Simulation summary

rev-vdW-DF2 gives the reaction CH3OH* → CH2OH* + H* on Ir(111) precovered with 1.9 hfac per nm² (1.61 nm² cell, hfac: hexafluoroacetylacetonate) a transition-state C–H bond length for the bond being broken of 1.47 Å, an absolute value of the transition-state imaginary frequency, frozen slab of 740 cm⁻¹, a total net Bader charge of the adsorbed species in the TS geometry of 0.19 e and a ZPE correction to the forward barrier of -0.14 eV.

rev-vdW-DF2 gives dissociation of adsorbed cyclo[CH2CH2CH2CH2CH2CH2CHCH] into cyclo[CH2CH2CH2CHCH2CH2CHCH]* and H* on Pt(111) a transition-state C–H bond length for the bond being broken of 1.48 Å, an absolute value of the transition-state imaginary frequency, frozen slab of 891 cm⁻¹, a total net Bader charge of the adsorbed species in the TS geometry of 0.26 e and a ZPE correction to the forward barrier of -0.21 eV.